Compound  Case  Method  Remark  Result
YF3(010) slab  ligand transfer F* + AlCl(CH3)2 → CH3* + AlFCl(CH3), which hands CH3 to a top Y atom (originally bonded to 8 F), A = 1.66 nm² per surface cell  transition-state theory on RPBE//r2SCAN+rVV10  r2SCAN+rVV10 missed its lab check on barriers; a higher saddle may lie on the way; a lower path may exist; the products lie above the transition state  log10 r (r in s⁻¹ per free site) from the gas phase at 1 Torr, 250 °C -12.6; log10 r (r in s⁻¹ per free site) from the gas phase at 1 Torr, 350 °C -10.7; log10 of the first-order rate constant in s⁻¹ for reaction of the adsorbed reactant at 150 °C -5.8; log10 of the first-order rate constant in s⁻¹ for reaction of the adsorbed reactant at 250 °C -2.4; log10 of the first-order rate constant in s⁻¹ for reaction of the adsorbed reactant at 350 °C 0.0
electron-impact cracking of Mo(C2H4)(CO)5 gas to Mo(CO)5⁺ + C2H4 + 2e⁻  -  PBE0-D3(BJ)//ωB97X-D3(BJ)  not checked against measurements  thermochemical threshold at 0 K 9.49 eV